Computed values

Q: What does HSE06 (relaxed in HSE06) give for an O vacancy in amorphous In-Ga-Zn oxide (In:Ga:Zn = 5:1:3) (168-atom sample no. 5, Fermi level at the conduction band minimum, against ½O2) (remark: a learned potential made the glass; not checked against measurements)?
A: The site-minimum formation energy, charge +2 is 1.57 eV.

Q: What does HSE06 (relaxed in HSE06) give for O vacancy in a-In2O3 (structure 6, 180 atoms per cell, EF = EC, μ = ½E(O2)) (remark: a learned potential made the glass; not checked against measurements; corrected for the glass's own relaxation)?
A: The site-minimum formation energy, charge +2 is 1.27 eV.

Task: estimate the DD-PBE0 result for H at an interstitial site in amorphous In-Zn oxide (In:Zn = 1:2 at. ratio) (structure 6, 156 atoms per cell, EF = EC, μ = ½E(H2)) (remark: a learned potential made the glass; not checked against measurements; includes a lasting rearrangement of the glass).
Answer: formation energy at the energetically preferred site for a hydroxyl beside a pair of trapped electrons, net charge -1 0.45 eV

Q: What does HISS give for V_O defect in amorphous InGaZnO4 generated with a cooling rate of 3 K/ps (structure 1, 168 atoms per cell, EF = EC, μ = ½E(O2)) (remark: a learned potential made the glass; not checked against measurements)?
A: The site-minimum formation energy, charge 0 is 3.02 eV.